Fe2Pt3Si in C2/m, No. 12
functional: r2SCAN meta-GGA
ΔH_f: -0.3 eV atom⁻¹

SrNb2O5 in I-4m2, No. 119
functional: r2SCAN meta-GGA
ΔH_f: -3.0 eV atom⁻¹

FeRhAl2 in P4/mmm, No. 123
functional: DFT (PBEsol)
ΔH_f: -0.7 eV atom⁻¹

MnHfO3 in R3c, No. 161
functional: r²SCAN+U
ΔH_f: -3.1 eV atom⁻¹

SnSi5 in P2/m, No. 10
functional: r2SCAN meta-GGA
ΔH_f: 0.0 eV atom⁻¹

AuSn5Ge in R3m
functional: r2SCAN meta-GGA
ΔH_f: 0.1 eV atom⁻¹

CaMn4C3 in P4/mmm, No. 123
functional: DFT (PBEsol)
ΔH_f: 0.0 eV atom⁻¹

Si3BP5 in P1, No. 1
functional: r²SCAN+rVV10
ΔH_f: -0.1 eV atom⁻¹

CO2 in P4_2/mnm, No. 136
functional: r2SCAN meta-GGA
ΔH_f: -1.4 eV atom⁻¹

PtSi2O6 in P-3, No. 147
functional: r2SCAN meta-GGA
ΔH_f: -2.2 eV atom⁻¹

YAlAs2 in P3m1, No. 156
functional: r²SCAN+rVV10
ΔH_f: -1.2 eV atom⁻¹

MnAlZrO5 in P-1, No. 2
functional: r²SCAN+U
ΔH_f: -3.1 eV atom⁻¹

ZrMoGa3 in P-1, No. 2
functional: r2SCAN meta-GGA
ΔH_f: -0.4 eV atom⁻¹

BaLaMnF7 in Pna2_1, No. 33
functional: r²SCAN+U
ΔH_f: -3.9 eV atom⁻¹

HgBeO2 in Cccm, No. 66
functional: r²SCAN+rVV10
ΔH_f: -1.5 eV atom⁻¹

ZnSnWSe5 in P1, No. 1
functional: r²SCAN+rVV10
ΔH_f: -0.6 eV atom⁻¹

BaSrCa2Re4O12 in P42mc
functional: HSE06 hybrid DFT
ΔH_f: -2.1 eV atom⁻¹

RuSe2 in Pnnm
functional: r²SCAN+rVV10
ΔH_f: -0.5 eV atom⁻¹
measured: RuSe2 (Pa-3): formation enthalpy = -38.6 kcal/mol, or -0.558 eV/atom (298 K)

Ti2TaN2 in P4/nmm, No. 129
functional: r2SCAN meta-GGA
ΔH_f: -1.5 eV atom⁻¹

Bi2CoO5 in C2/m, No. 12
functional: r²SCAN+U+rVV10
ΔH_f: -1.1 eV atom⁻¹

Y4Zr3O12 in P-1, No. 2
functional: r2SCAN meta-GGA
ΔH_f: -3.8 eV atom⁻¹

Fe3N in C2221
functional: r2SCAN meta-GGA
ΔH_f: 0.0 eV atom⁻¹

CsBiMn4Te3 in Amm2, No. 38
functional: r²SCAN+rVV10
ΔH_f: -0.6 eV atom⁻¹

SrCaAgF5 in Pna2_1, No. 33
functional: r2SCAN meta-GGA
ΔH_f: -3.4 eV atom⁻¹